DFT results

Calculations on C-site Cl (Cl_{C}) in 4H-SiC (P6_3mc) (4H polytype, hexagonal (h) C site, charge +3, no free-carrier scattering, 1e20 defects/cm³, 300 K, relaxation-time approximation) with HSE06 (partly with r2SCAN force constants) + T-matrix and Boltzmann transport (remark: the same calculation in r2SCAN missed its lab check on dopants that give free carriers; the defect's scattering is probably a little low; from a small supercell, whose images affect the defect strongly) yield a frequency at which the cumulative κ_L reaches 50% of its total of 3.0 THz and a phonon mean free path at 50% cumulative thermal conductivity of 1500 nm.